According to PBEsol, pyrite-type CdSe2 (Pa-3) (+1% biaxial strain in the (001) plane) has a calculated band gap of 0.51 eV.

According to revTPSS, HfTi$_4$N$_5$ (Immm, #71) (at 16 GPa) has a calculated band gap of 0.00 eV.